Simulation summary

- SiH2 on an amorphous HfO2 film surface with [OH] = 6.7 nm⁻², molecular adsorption, coverage 0.84 nm⁻²: r2SCAN+rVV10 (remark: one small patch, and a learned potential made the glass; at best metastable, as a reacted form is lower in r2SCAN+rVV10; a bond of the surface opens) total Bader charge summed over the adsorbate atoms, net of nuclear charge 0.67 e, adsorption-induced vacuum level shift 0.12 eV
- Al(CH3)Cl(ads) on Ni(111): rev-vdW-DF2 (remark: some starts fell apart, so it may be short-lived) q_Bader(ads) 0.64 e, work function change upon adsorption at one adsorbate per 0.85 nm² -0.22 eV, harmonic ν_max of the adsorbate 3027 cm^-1
- CN-precovered Ru(0001) (2.0 CN per nm²) with adsorbed CH3CC, supercell area of 1.02 nm²: rev-vdW-DF2 q_Bader(ads) -0.66 e, ΔΦ_ads -0.42 eV, harmonic ν_max of the adsorbate 3014 cm^-1
- CH3CHCH on Si-terminated C54-TiSi2(111): rev-vdW-DF2 q_Bader(ads) -1.24 e, work function change upon adsorption at one adsorbate per 1.36 nm² -0.27 eV, harmonic ν_max of the adsorbate 3041 cm^-1
- AlEt2Cl adsorbed on hydroxylated α-Al2O3(0001), with 15.3 bridging OH per nm², molecular adsorption, coverage 0.73 nm⁻²: r2SCAN+rVV10 total Bader charge summed over the adsorbate atoms, net of nuclear charge 0.05 e, adsorption-induced vacuum level shift 0.90 eV
- atomic O adsorbed on amorphous SiO2 with 2.1 OSiMe3 and 2.1 OH per nm², surface concentration 0.69E14 cm-2: r2SCAN+rVV10 (remark: distant slab atoms move, so it may depend on the cell's size; one small patch, and a learned potential made the glass; the surface is metastable, as it has a lower form; at best metastable, as a reacted form is lower in r2SCAN+rVV10; a bond of the surface opens) total Bader charge summed over the adsorbate atoms, net of nuclear charge -0.83 e, adsorption-induced vacuum level shift -0.03 eV, magnitude of the net Hirshfeld spin moment on the adsorbate 0.00 Bohr magnetons
- C2H6 adsorption on Si(100)-2×1 with a single F on each atom of every dimer, molecular adsorption, coverage 0.85 nm⁻²: r2SCAN+rVV10 total Bader charge summed over the adsorbate atoms, net of nuclear charge 0.02 e, adsorption-induced vacuum level shift -0.16 eV
- Sn(NMe2)4 adsorbed on bare TiN(100), molecular adsorption, coverage 0.86 nm⁻²: r2SCAN+rVV10 (remark: at best metastable, as a reacted form is lower in r2SCAN+rVV10) total Bader charge summed over the adsorbate atoms, net of nuclear charge -0.10 e, change in work function on adsorption (ΔΦ) -0.51 eV
- NH2(ads) on Rh(111): rev-vdW-DF2 q_Bader(ads) -0.22 e, work function change upon adsorption at one adsorbate per 1.01 nm² -0.49 eV, harmonic ν_max of the adsorbate 3414 cm^-1
- HCOOH adsorbed at the bare (001) face of β-Mo2N, molecular adsorption, coverage 0.69 nm⁻²: r2SCAN+rVV10 (remark: the surface is metastable, as it has a lower form) total Bader charge summed over the adsorbate atoms, net of nuclear charge -1.02 e, change in work function on adsorption (ΔΦ) -0.10 eV
- Mo((CH3)3CN)(N(CH3)2) adsorbed on Mo(321): rev-vdW-DF2 (remark: a ligand is bound by another atom than usual) q_Bader(ads) -1.22 e, work function change upon adsorption at one adsorbate per 1.11 nm² -0.99 eV, harmonic ν_max of the adsorbate 3004 cm^-1
- HNEt2 adsorbed on bare Ir(111), coverage 0.98 per nm², intact: r2SCAN+rVV10 total Bader charge summed over the adsorbate atoms, net of nuclear charge 0.21 e, change in work function on adsorption (ΔΦ) -1.47 eV
- Si2H6 on Si-terminated tetragonal MoSi2(112) with 7.3 preadsorbed O atoms per nm², supercell area of 1.24 nm²: rev-vdW-DF2 (remark: the surface itself rearranges; the layer rearranges into a lower form than its reference; may include a further rebuilding of the surface) q_Bader(ads) 0.05 e, ΔΦ_ads -0.51 eV, harmonic ν_max of the adsorbate 2194 cm^-1
- Ti(OiPr)4 adsorbed on bare β-Ga2O3(010), molecular adsorption, coverage 0.49 nm⁻²: r2SCAN+rVV10 (remark: the surface is metastable, as it has a lower form) total Bader charge summed over the adsorbate atoms, net of nuclear charge 0.06 e, adsorption-induced vacuum level shift -1.10 eV
- AlCl3F adsorbed on the Al-terminated Al3Ti(110) surface: rev-vdW-DF2 (remark: some starts fell apart, so it may be short-lived) q_Bader(ads) -2.04 e, work function change upon adsorption at one adsorbate per 1.4 nm² 0.47 eV, harmonic ν_max of the adsorbate 418 cm^-1
- CH2CHCH adsorbed on Cu(111): rev-vdW-DF2 q_Bader(ads) -0.58 e, work function change upon adsorption at one adsorbate per 0.9 nm² -0.57 eV, harmonic ν_max of the adsorbate 3020 cm^-1
- SiH2 on the Ni/Si-terminated (111) surface of NiSi: rev-vdW-DF2 q_Bader(ads) 0.06 e, work function change upon adsorption at one adsorbate per 1.16 nm² -0.08 eV, harmonic ν_max of the adsorbate 2112 cm^-1
- cyclo[CH2CH2CHCHCH](ads) on HfSi(210) (Si-terminated, axis convention b < c < a): rev-vdW-DF2 q_Bader(ads) -1.05 e, work function change upon adsorption at one adsorbate per 1.07 nm² -0.40 eV, harmonic ν_max of the adsorbate 3076 cm^-1
- Cu(iPr-amd) adsorbed on Al-terminated θ-CuAl2(001) precovered with 21.9 Cu per nm², 1.83 nm² cell, iPr-amd: N,N'-diisopropylacetamidinate: rev-vdW-DF2 (remark: the surface itself rearranges; the layer rearranges into a lower form than its reference; the layer is metastable) q_Bader(ads) -0.25 e, ΔΦ_ads -0.71 eV, harmonic ν_max of the adsorbate 3087 cm^-1
- adsorbed TiF2 on the Al-terminated γ-TiAl(110) surface: rev-vdW-DF2 q_Bader(ads) -0.74 e, work function change upon adsorption at one adsorbate per 1.37 nm² -0.05 eV, harmonic ν_max of the adsorbate 499 cm^-1
- clean Pt(111) surface with adsorbed CH3CO2H, molecular adsorption, coverage 0.94 nm⁻²: r2SCAN+rVV10 total Bader charge summed over the adsorbate atoms, net of nuclear charge 0.08 e, change in work function on adsorption (ΔΦ) -1.12 eV
- MeNH2 adsorbed on bare anatase TiO2(101), molecular adsorption, coverage 0.86 nm⁻²: r2SCAN+rVV10 total Bader charge summed over the adsorbate atoms, net of nuclear charge 0.12 e, adsorption-induced vacuum level shift -0.81 eV
- CoCp(CO)2 adsorbed on Si-terminated CoSi2(111) precovered with 1.3 Co(Cp) per nm², supercell area of 1.49 nm²: rev-vdW-DF2 (remark: an adsorbed state may be short-lived) q_Bader(ads) -0.44 e, ΔΦ_ads -0.18 eV, harmonic ν_max of the adsorbate 3159 cm^-1
- CH3N(CH3)CH2CHN(C)CH3 on the Al/Co-terminated (110) surface of CoAl: rev-vdW-DF2 q_Bader(ads) -0.94 e, work function change upon adsorption at one adsorbate per 0.91 nm² -1.70 eV, harmonic ν_max of the adsorbate 3046 cm^-1
- atomic N adsorbed on a free monolayer of h-BN, coverage 0.74 per nm²: r2SCAN+rVV10 total Bader charge summed over the adsorbate atoms, net of nuclear charge -0.66 e, adsorption-induced vacuum level shift 0.29 eV, magnitude of the net Hirshfeld spin moment on the adsorbate 0.79 Bohr magnetons
- atomic H adsorbed on fluorinated bixbyite In2O3(111), with 3.4 bridging F per nm², surface concentration 0.56E14 cm-2: r2SCAN+rVV10 (remark: a self-trapped state could be lower; the gap nearly closes, so it's sensitive to the cell and method) total Bader charge summed over the adsorbate atoms, net of nuclear charge 0.58 e, adsorption-induced vacuum level shift -0.44 eV, magnitude of the net Hirshfeld spin moment on the adsorbate 0.00 Bohr magnetons
- Mo(NMe2)4 adsorbed on bare RuO2(110), molecular adsorption, coverage 0.85 nm⁻²: r2SCAN+rVV10 (remark: the slab's magnetism is unchecked; the slab's magnetism is probably much exaggerated; at best metastable, as a reacted form is lower in r2SCAN+rVV10) total Bader charge summed over the adsorbate atoms, net of nuclear charge 1.11 e, change in work function on adsorption (ΔΦ) -1.72 eV, magnitude of the net Hirshfeld spin moment on the adsorbate 0.01 Bohr magnetons
- Al(Me-amd)Cl adsorbed on Al/Sc-terminated Al3Sc(111), Me-amd: N,N'-dimethylacetamidinate: rev-vdW-DF2 q_Bader(ads) -0.25 e, work function change upon adsorption at one adsorbate per 1.16 nm² -0.80 eV, harmonic ν_max of the adsorbate 3054 cm^-1
- SiH3SiH2 adsorbed on Si-terminated ZrSi2(021) (axes c < a < b): rev-vdW-DF2 q_Bader(ads) -0.30 e, work function change upon adsorption at one adsorbate per 0.92 nm² -0.34 eV, harmonic ν_max of the adsorbate 2150 cm^-1